Calculated properties

We ran GGA-PBEsol on 27R-carborundum (-0.5% biaxial strain in the (0001) plane) and found that its lattice constant a is 3.065 Å, its lattice constant c is 68.11 Å, its density is 3.245 g/cm³, its mean distance to the nearest neighbour is 1.879 Å, its shortest distance from Si to its first shell of neighbours is 1.878 Å and its longest distance from Si to its first shell of neighbours is 1.894 Å. In experiments on unstrained SiC (27R, R3m), a = 3.073, c = 67.86 Å and the density is 3.21 g/cm³.

We ran GGA-PBE on Cs2HF [R-3m] (+1.2% uniaxial strain along [0001]) and found that its lattice constant a is 4.405 Å, its lattice constant c is 22.03 Å, its density is 3.847 g/cm³, its mean distance to the nearest neighbour is 3.113 Å, its shortest distance from F to its first shell of neighbours is 3.090 Å and its longest distance from F to its first shell of neighbours is 3.090 Å.

We ran GGA-PBEsol on Pb2ZrGeO6 [Amm2] (-3.6% biaxial strain in the (100) plane) and found that its lattice constant a is 7.822 Å, its lattice constant b is 5.649 Å, its lattice constant c is 5.831 Å, its density is 8.691 g/cm³, its mean distance to the nearest neighbour is 2.001 Å and its shortest distance from Pb to its first shell of neighbours is 2.462 Å.

We ran DFT-LDA on InAgAsI [R3m] (-1.5% biaxial strain in the (11-20) plane) and found that its lattice constant a is 4.279 Å, its lattice constant c is 21.85 Å, its density is 6.013 g/cm³, its mean distance to the nearest neighbour is 2.570 Å, its shortest distance from As to its first shell of neighbours is 2.466 Å and its longest distance from As to its first shell of neighbours is 2.588 Å.

We ran GGA-PBE on Cu3PdN [Pm-3m] and found that its lattice constant a is 3.889 Å, its density is 8.778 g/cm³, its mean distance to the nearest neighbour is 2.106 Å, its shortest distance from N to its first shell of neighbours is 1.945 Å and its longest distance from N to its first shell of neighbours is 1.945 Å.

When Mg2Sr2Li2O5 [P-3m1] is calculated with GGA-PBE, the lattice constant a is 3.343 Å, the lattice constant c is 13.70 Å, the density is 3.979 g/cm³ and the mean distance to the nearest neighbour is 2.227 Å.

We ran GGA-PBEsol on Ni3CoGe2Si2 [Pm] and found that its lattice constant a is 5.238 Å, its lattice constant b is 3.299 Å, its lattice constant c is 5.717 Å, its density is 7.336 g/cm³, its mean distance to the nearest neighbour is 2.282 Å and its β of the conventional cell is 90.03 °.

We ran PBE+U on V2CrTlO8 [P2_1/m] and found that its lattice constant a is 5.089 Å, its lattice constant b is 8.813 Å, its lattice constant c is 8.253 Å and its β of the conventional cell is 101.4 °.